α-phase Al₂O₃(0001), bare before modification, O replaced by 2 F, 0.7 per nm², recoil ejection of AlF from the surface, single-trajectory MD, 15.34 eV recoil of the whole AlF group along the outward surface normal, 2 Al-O and 1 Al-F bonds to the surface, Al 1.63 Å below the highest atom, 1.37 nm² cell, 0 K by r²SCAN molecular dynamics → attractive force drawing AlF back to the surface after 6.76 fs 7.01 eV/Å, attractive force drawing AlF back to the surface after 13.87 fs 8.67 eV/Å, attractive force drawing AlF back to the surface after 23.78 fs 7.97 eV/Å, attractive force drawing AlF back to the surface after 35.99 fs 3.48 eV/Å, attractive force drawing AlF back to the surface after 52.59 fs 1.83 eV/Å, attractive force drawing AlF back to the surface after 74.12 fs 0.24 eV/Å